DFT results

Calculations on hole carriers in silver scandium fluoride (AgScF4) in P21/c with r2SCAN+SOC yield a Seebeck coefficient at 900 K and a carrier concentration of 1e+18 cm⁻³ of 806 μV K⁻¹, a Seebeck coefficient at 900 K and a carrier concentration of 1e+19 cm⁻³ of 608 μV K⁻¹, a Seebeck coefficient at 900 K and a carrier concentration of 1e+20 cm⁻³ of 410 μV K⁻¹ and a Seebeck coefficient at 900 K and a carrier concentration of 1e+21 cm⁻³ of 214 μV K⁻¹.

Calculations on ordered Ge0.5Si0.5O2 in I-4 (at a temperature of 600 K) with r²SCAN yield a κ_L of 4.2 W/m·K, a monoisotopic lattice thermal conductivity of 4.2 W/m·K, a phonon thermal conductivity for a grain size of 100 nm of 3.9 W/m·K, a lattice contribution to the thermal diffusivity of 1.8 mm²/s, a C_V per unit volume of 2.33 MJ/(m³ K) and a heat-capacity-weighted anharmonic linewidth (% of frequency) of 4.5.